Computed values

| Formula | System | Theory | Remark | ML-potential V_O hopping barrier E_mig for the easiest percolating pathway [eV] |
|---|---|---|---|---|
| zircon-type dysprosium arsenate | ion: O, by: vacancy, directions: 1 | a learned potential (on structures that it relaxed and DFT didn't) | here with no correction for the supercell's size | 1.71 |